| Crystal | Space group | System | Method | Remark | Result |
|---|---|---|---|---|---|
| L12 Ni₃Si | - | DFT-r2SCAN optimised crystal structure | HSE06 + Boltzmann transport with a constant relaxation time | the same calculation in r2SCAN missed its lab check on Hall coefficients for a constant mean free path; the mean Hall coefficient's sign depends on the scattering that is assumed | ordinary low-field Hall coefficient RH at 295 K (negative for electrons) -15.0 ×10⁻¹⁰ m³/C |
| intermetallic YMgIn | P6̄2m, No. 189 | DFT-r2SCAN optimised crystal structure | r²SCAN with spin–orbit coupling + Boltzmann transport with a constant mean free path | the same calculation in r2SCAN missed its lab check; the mean Hall coefficient's sign depends on the scattering that is assumed; so anisotropic that a polycrystal's value can lie far from the mean | weak-field ordinary Hall coefficient at 295 K with the magnetic field along the a axis -47.4 ×10⁻¹⁰ m³/C; 295 K low-field ordinary Hall coefficient (B along c, electrons negative, holes positive) 41.5 ×10⁻¹⁰ m³/C; ordinary Hall coefficient R0 in the weak-field limit at 295 K, averaged over directions (negative for electron-like carriers) -17.8 ×10⁻¹⁰ m³/C |